Simulation summary

Formula; Space group; System; Method; Remark; Result; experimental value
Ti2Co3NiSi2Ge2; C2; -; HSE06; -; formation energy per atom -0.32 eV/atom; -
YRh4NiGa2; P4/mmm; -; PBEsol; -; "D(E) averaged from about 0.4 eV below to about 0.4 eV above EF 0.720 states/eV per atom; spin polarisation near the Fermi level -24.96 %; largest local magnetic moment (spin contribution) 0.630 μB"; -
GaBNP; -; In incorporated on the Ga sublattice in a sheet, site fraction 1/8; r2SCAN; -; valence band maximum below the vacuum level 5.51 eV; -
Bi3PS3(010) surface; P2_1/m; 8.1 Å thick film; PBEsol; -; "avg. NN distance rNN 2.606 angstrom; extent of the slab's atomic coordinates along the surface normal 6.326 angstrom; closest atom–atom distance 2.541 angstrom"; -
Sr2ZrMnO6; Fm-3m; La incorporated on the Sr sublattice, site fraction 1/8; r2SCAN+rVV10; "not the ground state; doubtful: the moment doesn't fit the electron count, so bands are partly filled on this k-mesh"; "computed widest gap in the density of states around EF 2.523 eV; computed HOMO-LUMO energy gap ΔEHL 0.000 eV"; -
HfMo2N3; P6322; (10-10) surface, 8.7 Å film; HISS; doubtful: it includes the strain energy of another functional's geometry; surface energy 2.60 J/m²; -
V5Al4; I4/mmm; -; vdW-DF3-opt1; -; D(E) averaged from about 0.4 eV below to about 0.4 eV above EF 0.696 states/eV per atom; -
TiMo2Al2(100) surface; P4/mbm; 6.7 Å thick film; HSE06; -; D(E) averaged from about 0.2 eV below to about 0.2 eV above EF 0.481 states/eV per atom; -
Ca2Cu4AlGe3; P-4m2; neutral antisite Al on the Cu sublattice (site 3 of 3), simulation box of 30 atoms; PBEsol; doubtful; D(E) averaged from about 0.4 eV below to about 0.4 eV above EF 0.339 states/eV per atom; -
FeSeS; P21/c; neutral Fe vacancy, 24-atom cell; HSE06; -; "computed widest gap in the density of states around EF 1.305 eV; computed HOMO-LUMO energy gap ΔEHL 0.271 eV"; -
Ti4Rh3; R-3; neutral antisite Rh on the Ti sublattice (next to 7 Rh and 1 Ti), rhodium-rich, 28 atoms/cell; r2SCAN; -; formation enthalpy -1.22 eV; -
Y3Ir2AgIn3; P31m; Pd substituting for Ir, 1 in 6; PET-MAD-S 1.6 (machine-learned potential); -; substitution energy -0.47 eV; -
beta-MoGe2; I4/mmm; (100) surface, 6.6 Å film; PBEsol; -; vacuum work function 4.67 eV; -
TeAsCl; -; O substituting for Cl in a sheet, 1 in 12; PBEsol; -; substitution energy 0.59 eV; -
ordered Cs0.5Rb0.5MgBi; P4mm; neutral vacant Bi site (site 2 of 2), simulation box of 48 atoms; HISS; doubtful; "computed widest gap in the density of states around EF 0.990 eV; net magnetic moment of the simulation cell (spin only) 1 μB"; -
CoPt2Cu2(11-20) surface; R3m; 4.0 Å thick film; PBEsol; -; "D(E) averaged from about 0.2 eV below to about 0.2 eV above EF 1.081 states/eV per atom; spin polarisation near the Fermi level -52.71 %; largest local magnetic moment (spin contribution) 2.010 μB"; -
K2AuP; Cmcm; Se incorporated on the P sublattice, site fraction 1/8; HSE06; doubtful; "net magnetic moment of the simulation cell (spin only) 0.004 μB; largest local magnetic moment (spin contribution) 0.000 μB"; -
LaPtBN; P4/nmm; -; HSE06; -; computed band gap 0.00 eV; band gap 0 eV (a metal, no gap)
V14PdIr; Pm-3m; -; PBEsol; -; bulk modulus 218 GPa; -
TiVInC(11-20) surface; P6_3mc; 7.6 Å thick film; r2SCAN+rVV10; -; D(E) averaged from about 0.2 eV below to about 0.2 eV above EF 0.615 states/eV per atom; -
Ti6In2N; P4/mmm; Sn substituting for Ti (14-fold site), 16.7% Sn; r2SCAN; -; "c-axis length 8.297 angstrom; mean dopant–neighbour distance over the 2 closest atoms 2.289 angstrom; relative variation of the volume per atom 7.859 %"; -
MnAu12Ag3; P4/mmm; -; r2SCAN+rVV10; doubtful; D(E) averaged from about 0.4 eV below to about 0.4 eV above EF 0.317 states/eV per atom; -
SrPd12; Immm; -; SOGGA; -; D(E) averaged from about 0.4 eV below to about 0.4 eV above EF 1.428 states/eV per atom; -
AgCu3(100) surface; P4/nmm; 6.8 Å thick film; r2SCAN; -; "avg. NN distance rNN 2.493 angstrom; extent of the slab's atomic coordinates along the surface normal 5.655 angstrom; closest atom–atom distance 2.395 angstrom"; -